Computed values

Within r²SCAN+rVV10, ordered Hg0.25Zn0.75Se in Pmn21, orthorhombic (at T = 300 K) is found to have a phonon frequency at 50% of cumulative κ_lat (grain size 100 nm) of 60 cm⁻¹ and a phonon frequency at 90% of cumulative κ_lat (grain size 100 nm) of 111 cm⁻¹.
Within r²SCAN+U, ferrous pseudobrookite (iron dititanate) (at T = 300 K) is found to have a phonon frequency at 50% of cumulative κ_lat (grain size 100 nm) of 99 cm⁻¹ and a phonon frequency at 90% of cumulative κ_lat (grain size 100 nm) of 348 cm⁻¹.
Within r²SCAN+U+rVV10, FeIrBr6 in P-31c, trigonal (at T = 600 K) is found to have a phonon frequency at 50% of cumulative κ_lat (grain size 100 nm) of 37 cm⁻¹ and a phonon frequency at 90% of cumulative κ_lat (grain size 100 nm) of 79 cm⁻¹.
HfNb3O6 in R-3, rhombohedral (at T = 300 K) was studied in r²SCAN, where its phonon frequency at 50% of cumulative κ_lat (grain size 100 nm) equals 73 cm⁻¹ and its phonon frequency at 90% of cumulative κ_lat (grain size 100 nm) equals 164 cm⁻¹.
double perovskite Sr2TmRuO6 (at T = 600 K) was studied in r²SCAN, where its phonon frequency at 50% of cumulative κ_lat (grain size 100 nm) equals 68 cm⁻¹ and its phonon frequency at 90% of cumulative κ_lat (grain size 100 nm) equals 217 cm⁻¹.
Within r²SCAN+rVV10, CsTmZnSe3 in Cmcm, orthorhombic (at T = 600 K) is found to have a phonon frequency at 50% of cumulative κ_lat (grain size 100 nm) of 44 cm⁻¹ and a phonon frequency at 90% of cumulative κ_lat (grain size 100 nm) of 133 cm⁻¹.
Within r²SCAN+rVV10, K2SiP2 in Ibam (at 600 K) is found to have a phonon frequency at 50% of cumulative κ_lat (grain size 100 nm) of 66 cm⁻¹ and a phonon frequency at 90% of cumulative κ_lat (grain size 100 nm) of 340 cm⁻¹.
NbS2F2 in P-1, triclinic (at T = 600 K) was studied in r²SCAN+rVV10, where its phonon frequency at 50% of cumulative κ_lat (grain size 100 nm) equals 69 cm⁻¹ and its phonon frequency at 90% of cumulative κ_lat (grain size 100 nm) equals 159 cm⁻¹.
Cs2SiS3 in C2/m, monoclinic (at T = 300 K) was studied in r²SCAN+rVV10, where its phonon frequency at 50% of cumulative κ_lat (grain size 100 nm) equals 30 cm⁻¹ and its phonon frequency at 90% of cumulative κ_lat (grain size 100 nm) equals 101 cm⁻¹.
Within r²SCAN, Sr4RuO6 in R-3c, rhombohedral (at T = 600 K) is found to have a phonon frequency at 50% of cumulative κ_lat (grain size 100 nm) of 78 cm⁻¹ and a phonon frequency at 90% of cumulative κ_lat (grain size 100 nm) of 258 cm⁻¹.
Within r²SCAN, La3UO6Cl3 in P63/m (at 300 K) is found to have a phonon frequency at 50% of cumulative κ_lat (grain size 100 nm) of 61 cm⁻¹ and a phonon frequency at 90% of cumulative κ_lat (grain size 100 nm) of 401 cm⁻¹.
Within r²SCAN, ordered Cd0.5Zn0.5GeP2 in I-4, tetragonal (at T = 600 K) is found to have a phonon frequency at 50% of cumulative κ_lat (grain size 100 nm) of 61 cm⁻¹ and a phonon frequency at 90% of cumulative κ_lat (grain size 100 nm) of 144 cm⁻¹.
Within r²SCAN+U, La4FeGa3O12 in P-1, triclinic (at T = 300 K) is found to have a phonon frequency at 50% of cumulative κ_lat (grain size 100 nm) of 71 cm⁻¹ and a phonon frequency at 90% of cumulative κ_lat (grain size 100 nm) of 338 cm⁻¹.
ScI3 in R-3 (at 300 K) was studied in r²SCAN+rVV10, where its phonon frequency at 50% of cumulative κ_lat (grain size 100 nm) equals 34 cm⁻¹ and its phonon frequency at 90% of cumulative κ_lat (grain size 100 nm) equals 81 cm⁻¹.
defect chalcopyrite mercury thiogallate in I-4, tetragonal (at T = 300 K) was studied in r²SCAN, where its phonon frequency at 50% of cumulative κ_lat (grain size 100 nm) equals 43 cm⁻¹ and its phonon frequency at 90% of cumulative κ_lat (grain size 100 nm) equals 121 cm⁻¹.
KNdTe4 in P4/nbm, tetragonal (at T = 300 K) was studied in r²SCAN+rVV10, where its phonon frequency at 50% of cumulative κ_lat (grain size 100 nm) equals 40 cm⁻¹ and its phonon frequency at 90% of cumulative κ_lat (grain size 100 nm) equals 85 cm⁻¹.